Calculations on Li3Nb2VCo3Al3 (space group Imm2, #44) with HSE06 yield a highest zone-centre vibration of the computed cell of 551.1 cm⁻¹ and an energy of mixing from LiNbCoAl and LiVCoAl in the F-43m structure of 8.924 meV/atom. With r2SCAN, we obtain for Rb2V2Br5Cl (space group Amm2) (remark: not the ground state) a highest zone-centre vibration of the computed cell of 293.2 cm⁻¹ and a largest spin moment on one atom of 2.618 μB. Calculations on potassium silver oxide (KAgO2) (space group C2/c, #15) with HSE06 yield a highest zone-centre vibration of the computed cell of 616.0 cm⁻¹. With rVV10, we obtain for cesium thallium zirconium bromide (CsTlZrBr6) (space group R3, #146) a highest zone-centre vibration of the computed cell of 215.7 cm⁻¹. With MACE-MPA-0 (machine-learned potential), we obtain for yttrium aluminum indium oxide (Y3AlIn2O9) (space group Cc, #9) a highest zone-centre vibration of the computed cell of 646.8 cm⁻¹ and an energy of mixing from YInO3 and YAlO3 in the P63cm structure of -3.072 meV/atom. With r2SCAN+D3(BJ), we obtain for Sr2TeBrCl (space group P3m1) a highest zone-centre vibration of the computed cell of 177.5 cm⁻¹ and an energy of mixing from Sr2TeBr2 and Sr2TeCl2 in the P-3m1 structure of 5.804 meV/atom. With vdW-DF2, we obtain for Mg2HgZnTe3S (space group Cm) a highest zone-centre vibration of the computed cell of 308.6 cm⁻¹ and an energy of mixing from Mg2HgZnS4 and Mg2HgZnTe4 in the I-42m structure of 17.27 meV/atom. Calculations on rubidium cesium zinc arsenide (RbCsZn2As2) (space group P-3m1, #164) with PET-MAD-S 1.6 (machine-learned potential) yield a highest zone-centre vibration of the computed cell of 229.5 cm⁻¹. Calculations on Sn3SiGe4 (space group Pm, #6) with GFN1-xTB (tight binding) yield a highest zone-centre vibration of the computed cell of 344.6 cm⁻¹ and an energy of mixing from SnGe and SiGe in the Pmna structure of 7.964 meV/atom. Calculations on Rh2Bi2SeS (space group P21) with HISS yield a highest zone-centre vibration of the computed cell of 324.8 cm⁻¹ and an energy of mixing from RhBiSe and RhBiS in the P213 structure of 9.217 meV/atom. With HSE06, we obtain for strontium magnesium zinc hydride (SrMgZn2H8) (space group Cmmm, #65) a highest zone-centre vibration of the computed cell of 1651 cm⁻¹. With MACE-MPA-0 (machine-learned potential), we obtain for thallium manganese tin selenide (Tl2MnSnSe4) (space group I-42m, #121) (lattice parameters set to Tl2MnSnTe4 values) a highest zone-centre vibration of the computed cell of 215.3 cm⁻¹.